[DFT-r2SCAN] BaCu2Fe2S5 in Imma: density = 4.20 g/cm³, energy above competing phases = 146 meV/atom, cohesive energy = 4.16 eV/atom, states at Fermi level = 0.66 per eV per atom
[DFT-PBE] N5NaTa3 in Cmcm, no. 63: density = 9.81 g/cm³, energy above competing phases = 40 meV/atom, cohesive energy = 6.72 eV/atom, states at Fermi level = 0.28 per eV per atom